The (0001) facet of Ca₃Mg₄Y₂ (space group P3̄m1) (thickness t = 10.2 Å) was studied in MS-B86bl (remark: doubtful), where its electronic density of states near the Fermi level (within about 0.2 eV) equals 1.001 states/eV per atom. The (110) surface of Y2Cu2Ga (space group Cmmm) (11.6 Å film) was studied in optPBE-vdW, where its electronic density of states near the Fermi level (within about 0.2 eV) equals 0.705 states/eV per atom. Within HISS, Ba2Pt2Al (space group R-3m) is found to have an electronic density of states near the Fermi level (within about 0.2 eV) of 0.581 states/eV per atom. The (112̄0) facet of CaTaN₂ (space group R3̄m) (thickness t = 9.4 Å) was studied in HISS+SOC, where its electronic density of states near the Fermi level (within about 0.2 eV) equals 0.095 states/eV per atom. Within HISS, the (110) facet of FeRhPdZn (space group F4̄3m) (thickness t = 8.4 Å) is found to have an electronic density of states near the Fermi level (within about 0.2 eV) of 0.141 states/eV per atom and a maximum spin magnetic moment on a single atom of 3.619 μB. Within r²SCAN+rVV10, the (110) facet of VNi₂Zn (space group P4/mmm) (thickness t = 5.4 Å) is found to have an electronic density of states near the Fermi level (within about 0.2 eV) of 0.782 states/eV per atom. The (10-10) surface of SrNi3Ge2 (space group P63/mmc) (3.5 Å film) was studied in PBEsol, where its electronic density of states near the Fermi level (within about 0.2 eV) equals 1.000 states/eV per atom. Within PBEsol+SOC, the (001) facet of monteponite (CdO) (thickness t = 16.5 Å) is found to have an electronic density of states near the Fermi level (within about 0.2 eV) of 0.224 states/eV per atom. Within optB88-vdW, the (100) facet of SrLaSi₃ (space group Cmcm) (thickness t = 9.0 Å) (remark: doubtful) is found to have an electronic density of states near the Fermi level (within about 0.2 eV) of 0.752 states/eV per atom. Within PBEsol, the (110) facet of MgHfPtPd (space group F4̄3m) (thickness t = 4.6 Å) is found to have an electronic density of states near the Fermi level (within about 0.2 eV) of 0.695 states/eV per atom. The (112̄0) facet of Sc₃HfC₂Sb₂ (space group P3m1) (thickness t = 8.4 Å) was studied in HSE06, where its electronic density of states near the Fermi level (within about 0.2 eV) equals 0.226 states/eV per atom. Within LDA, NaHg (space group Cmcm) is found to have an electronic density of states near the Fermi level (within about 0.2 eV) of 0.366 states/eV per atom.